SnGe [P63/mmc], (0001) surface, 21.2 Å film, hydrogen-capped; DFT (r2SCAN); ionization potential 4.49 eV
Ru2Si (001) surface [C2/m], 16.2 Å film; DFT-PBEsol; density of states within about 0.2 eV of the Fermi level 0.712 states/eV per atom
MgAl2Nb6C3 [Cm]; HSE03; calculated band gap 0.00 eV
NiSnBi, (11-20) thin film, about 8 Å thick (on the ordered crystal's own axes), with In for the outermost Sn; optPBE-vdW; density of states within about 0.2 eV of the Fermi level 0.686 states/eV per atom
CaNiRuGe2 (100) surface [I-4m2], 6.0 Å film; DFT (r2SCAN); density of states within about 0.2 eV of the Fermi level 0.625 states/eV per atom
zinc-blende GaN [F-43m], Ni substituting for Ga, 1 in 16; DFT (LDA); net spin moment of the cell 3 μB; largest spin moment on one atom 1.618 μB
Ti4Nb3Pd [Pmmm], Ti_Nb^{×} (8-fold site), 32-atom cell, from the pure elements; DFT-PBEsol; formation energy -0.08 eV
SiGe3C4 [Cm]; HSEsol; calculated band gap 2.82 eV
In4NP3 [Pmm2], V_In^{×} (next to 1 N), 32-atom cell, from the pure elements; N12 (remark: doubtful: it includes the strain energy of another functional's geometry); formation energy 4.51 eV
SrAgTeF (100) surface [P4/nmm], 10.7 Å film; DFT (LDA) (remark: doubtful: it includes the strain energy of another functional's geometry); surface energy 0.74 J/m²
AuCuGa2O4 [P-6m2], Ag_Cu, 1 in 4; DFT (r2SCAN); lattice constant a 2.987 Å; lattice constant c 12.01 Å; mean distance from the doped site to its 2 nearest neighbours 2.024 Å; change in volume per atom 1.167 %
Mg2Y3Sc (101) surface [P4/mmm], 3.5 Å film; DFT (LDA); work function 3.33 eV
LuRhSn [P31m], Rh_Sn^{×}, 27-atom cell; DFT-PBEsol; density of states within about 0.4 eV of the Fermi level 0.572 states/eV per atom
Hf2VS3Se3 [Cm], isolated sheet, 1 layer; rVV10; cleavage energy 0.42 J/m²
ScHfTe4 [P2/m]; PET-MAD-S 1.6 (machine-learned potential) (remark: doubtful: it includes the strain energy of another functional's geometry); formation energy -1.03 eV per atom
K2CdGeSe4 (001) surface [I-42m], 6.8 Å film; hybrid DFT (HSE06); calculated smallest direct gap 1.142 eV